First-principles data

Q: What does LDA give for perovskite SrTiO3 with 1 Ba for Sr in 8 formula units (stress-free, space group P1, pseudocubic axes a ≤ b ≤ c) (remark: the same calculation in PBEsol on the r2SCAN+rVV10 structure missed its lab check)?
A: The ion-clamped dielectric constant in the a direction is 6.36, the relative permittivity at optical frequencies for E ∥ b is 6.35 and the high-frequency relative permittivity parallel to the c axis is 6.39.

Q: What does CCSD(T)//ωB97X-D3(BJ) give for the reaction of WOF4 with CH3OH to form WO(CH3O)F3 and HF in the gas phase (remark: the same calculation in ωB97M-V missed its lab check on activation energies; the saddle lies below the separated products; its basis overbinds saddles with such heavy atoms, so the barrier is probably too low)?
A: The 298 K activation enthalpy for the singlet channel measured from the separated-reactant asymptote is -8.4 kJ mol⁻¹.

Q: What does rev-vdW-DF2 give for PF3 adsorbed on the Co (0001) facet (remark: this method missed its lab check on binding energies)?
A: The adsorption Gibbs free energy ΔG_ads(T, p) at T = 200 °C and p = 10 Pa, harmonic approximation is -0.23 eV, the adsorption Gibbs free energy ΔG_ads(T, p) at T = 300 °C and p = 10 Pa, harmonic approximation is 0.02 eV and the adsorption Gibbs free energy ΔG_ads(T, p) at T = 400 °C and p = 10 Pa, harmonic approximation is 0.26 eV.

Task: estimate the r²SCAN result for yttrium-doped wurtzite Al0.75Sc0.25N (8.33% of cation sites) (+2% biaxially strained (0001) film, disorder represented by a single Al32Sc12Y4N48 SQS, concerted polarization flip through the flat-layered hexagonal structure).
Answer: spontaneous polarization P_s (half the switched charge along c) 96.4 μC cm⁻²

Q: What does BEEF-vdW on rescaled rev-vdW-DF2 geometries give for Pt in place of one Si atom 4.5 Å below the Si-terminated hexagonal MoSi2(10-11) surface (remark: the same calculation in rev-vdW-DF2 missed its lab check on pure metals)?
A: The formation energy of substitutional Pt on the Si site (referenced to the elemental solids) is 1.42 eV.

Task: estimate the LDA result for Zn/F co-substituted TiO2 (α-PbO2 type, 8 f.u., 1 Zn replacing Ti and 2 F replacing O) (relaxed to zero stress, lowest-energy configuration sampled) (remark: the same calculation in r2SCAN+rVV10 missed its lab check; these methods wrongly put other TiO2 phases below rutile; the α-PbO2-type cell's phonons weren't tested).
Answer: total energy with respect to the rutile phase 4.0 meV per formula unit

Task: estimate the HSE result for substitutional chlorine on the selenium site in 2H-MoSe2 (remark: not converged with the cell's size; a charge may not be stable; this method missed its lab check).
Answer: (0/-) thermodynamic transition level above the valence band edge 1.37 eV and (0/-) thermodynamic transition level below the conduction band edge 0.04 eV

Q: What does rev-vdW-DF2 give for Ir(C2H4)–acac bond cleavage in Ir(C2H4)(acac)*, leaving Ir(C2H4)* and acac*, on Ir(111) (acac: acetylacetonate) (remark: this method puts whole depositions too far uphill)?
A: The Δ_rE for separately adsorbed species is 0.00 eV.

Q: What does r2SCAN+rVV10 give for a Cl atom (bonded to Hf; accepting an H bond from N; one of 4 alike) of intact adsorbed HfCl4 on AlN(0001) with NH3 adsorbed on a quarter of the first-layer Al atoms and NH2 on all the others (areal coverage of 1.00 per square nanometer) (remark: the slab has an unscreened polarization field)?
A: The bond distance R(Cl–Hf) is 2.51 Å, the length of the hydrogen bond accepted from nitrogen, measured between H and the acceptor is 2.38 Å and the height above the topmost non-hydrogen atom of the adsorbate-free surface is 2.6 Å.

Task: estimate the LAK + Boltzmann transport with a constant mean free path result for Ca5Ir (Pnma) (r2SCAN structure, axes c < a < b) (remark: the same calculation in r2SCAN missed its lab check).
Answer: ordinary Hall coefficient for B ∥ a and ω_cτ ≪ 1 at 295 K (R_H < 0 for electrons) -8.96 ×10⁻¹⁰ m³/C, ordinary low-field Hall coefficient R_H for B ∥ b at 295 K (negative for electrons) -4.53 ×10⁻¹⁰ m³/C, low-field ordinary R_H (295 K, H ∥ c) -5.42 ×10⁻¹⁰ m³/C and ordinary ⟨R_H⟩ (295 K, B → 0, orientation average) -6.31 ×10⁻¹⁰ m³/C

Q: What does r2SCAN-D4//ωB97X-D3(BJ) give for dissociative electron attachment to gas-phase NiHCl yielding NiH⁻ + Cl (remark: not checked against measurements; a ground state's spin is unsure)?
A: The thermochemical reaction threshold ΔE(0 K) is 3.09 eV.

Task: estimate the ωB97X-D3(BJ) result for gaseous AlCl2(NEtMe)⁻ (doublet, anion of: dichloro(ethylmethylamido)aluminium).
Answer: distance from the aluminum centre to a ligand chlorine atom 2.212 Å, Al–N separation 1.830 Å, Cl–Al–Cl interatomic angle 109 deg and Cl–Al–N angle 107 deg